Simulation summary

[RPBE] (30-35) twin boundary in WC-type TaN (remark: not checked against measurements; a lower structure may exist): work of separation = 3.59 J/m2
[GGA-PBEsol] the (43-71) twin boundary in hcp Ru (remark: not checked against measurements): work of separation = 5.85 J/m2
[RPBE] the Σ3 (11 11 -7)/(-1 -1 17)[1-10] asymmetric tilt grain boundary in fcc Cu (remark: not checked against measurements): work of separation = 2.05 J/m2
[RPBE] body-centred cubic Mo(110) / N / body-centred cubic Mo(110) stack with N at 7.1 × 10¹⁴ cm⁻², written bottom/top, parallel close-packed rows (remark: the same calculation in r2SCAN missed its lab check; an idealized interface): W_sep at the weakest cut = 3.30 J/m2